{"formula": "Hf₃S₃Se₂Te", "sg": "P3m1, No. 156", "case": "Sb_Te defect, site fraction 1/4", "xc": "HSE06+D3(BJ)", "density of states within about 0.4 eV of the Fermi energy [states/eV per atom]": 0.120}
{"formula": "Co₅IrPd₆", "sg": "P3m1, No. 156", "case": "middle one of the dopant pairs", "xc": "r2SCAN", "density of states within about 0.4 eV of the Fermi energy [states/eV per atom]": 0.815, "near-E_F spin polarization [%]": -58.34, "net μ_spin per cell [Bohr magnetons]": 26.2, "maximum local spin moment [Bohr magnetons]": 2.204, "pair interaction energy (negative = attractive) [eV]": -0.087}
{"formula": "Ca2Pd3Bi", "sg": "R-3m", "case": "Sr substituting for Ca, 12.5% Sr", "xc": "r2SCAN", "cell length a [angstrom]": 5.712, "unit-cell parameter c [angstrom]": 13.59, "doped-site bond distance d_avg, averaged over the 16 nearest neighbours [angstrom]": 3.388, "ΔV/V (per-atom volumes) [%]": 1.061}
{"formula": "Ti2VO6", "sg": "P42/mnm", "xc": "GAM", "maximum local spin moment [Bohr magnetons]": 0.968}